First-principles data

compound & space group & case & theory & remark & result \\
\hline
NbCo$_4$Ni & F$\bar{4}$3m & neutral Nb vacancy, 24-site supercell, all Δμ = 0 relative to the elemental phases & r2SCAN-L & doubtful: it includes the strain energy of another functional's geometry & defect formation energy 3.58 eV \\
LaPdSn$_2$ & Cmcm & (001) face, 6.9 Å slab & PBEsol & - & computed band gap 0.00 eV \\
HfZr$_4$Al & Amm2 & - & LAK & - & density of states within about 0.4 eV of the Fermi level 0.770 states/eV per atom \\
FrRb$_4$H$_5$ & Immm & F at the H position (site 1 of 3), site fraction 1/15 & r2SCAN & - & computed widest gap near the Fermi level 3.132 eV; computed gap between filled and empty levels 3.132 eV \\